First-principles data

a-HfO2 with a surface OH coverage of 6.7 per nm², reaction MoOF4 → MoOF3* + F*, 1.19 nm² periodic slab, gas held at 10 Pa; transition-state theory on HSE06-D3(BJ)//r2SCAN+rVV10 (remark: r2SCAN+rVV10 missed its lab check on sticking probabilities; a higher saddle may lie on the way; one patch of a glass that a learned potential made; other bonds change too); log10 of the rate constant of the reverse reaction in s⁻¹ at 250 °C 8.9
bare Mo(110) slab, reaction MoO2(acac)2 → C10H13MoO6* + H* (by C-H scission; MoO2(acac)2 = bis(acetylacetonato)dioxomolybdenum) at a full inhibitor layer of acetic acid (bound by AcOH → C2H3O* + O* + ½ H2; 3.9 per nm²), less one molecule per cell,, 1.54 nm² periodic slab, gas held at 10 Pa; transition-state theory on rev-vdW-DF2//r2SCAN+rVV10 (remark: not checked against measurements; no path to this product was searched; with estimated vibrations); log10 of the rate constant of the reverse reaction in s⁻¹ at 250 °C 5.1
bare W(110) slab, reaction Hf(MeCp)2Me(OMe) → C14H19HfO* + H* (by C-H scission; Hf(MeCp)2Me(OMe) = methoxo(methyl)bis(methylcyclopentadienyl)hafnium) at a full inhibitor layer of ethanol (bound by EtOH → C2H5O* + ½ H2; 6.7 per nm²), less one molecule per cell,, 1.48 nm² periodic slab, gas held at 10 Pa; transition-state theory on rev-vdW-DF2//r2SCAN+rVV10 (remark: not checked against measurements; a product has no bond to the surface, and might desorb; the reference layer relaxed to a lower form; with estimated vibrations); log10 of the rate constant of the reverse reaction in s⁻¹ at 250 °C 2.7
amorphous SiO2 with 4.1 OH per nm², reaction O-H* + SiCl4 → O-SiCl3* + HCl, 1.45 nm² cell, gas at 10 Pa; transition-state theory on ωB97M-V//r2SCAN+rVV10 (remark: r2SCAN+rVV10 missed its lab check on sticking probabilities; one patch of a glass that a learned potential made; the slab has a lower form); log10 of the rate constant of the reverse reaction in s⁻¹ at 250 °C -0.9; decadic logarithm of the reaction probability per incident molecule at 250 °C -10.4